Within the study of doping limits (r²SCAN+rVV10, against HSE06's band edges), KYS2 [R-3m, rhombohedral] is found to have a p-type Fermi-level pinning energy above the valence-band maximum of 0.25 eV and a CBM energy minus n-type Fermi-level pinning energy of -0.75 eV.
Within r²SCAN, the (11-20) surface of BeS [R3m] is found to have a surface formation energy of 0.64 J/m2.
LiWIn26P26 [Cm] was studied in r²SCAN, where its magnetization M equals 0.00 μ_B/atom.
the Re3As7 (211) surface [Im-3m, cubic] was studied in the study of a molecule's splitting in DFT (r²SCAN, on a path from the gas that only a learned potential relaxed) (remark: on (211)), where its Ea(H2(g) dissociative adsorption, r2SCAN) equals 0 eV.